Simulation summary

When AlInSb$_2$ (P-4m2, tetragonal) is calculated with r²SCAN+D3(BJ) (remark: doubtful: it includes the strain energy of another functional's geometry), the E − E(F-43m) is -6.29 meV atom⁻¹.